| compound | space group | theory | magnetization M [μ_B/atom] |
|---|---|---|---|
| BaGaAlS4 | Fddd | r2SCAN+rVV10 | 0.00 |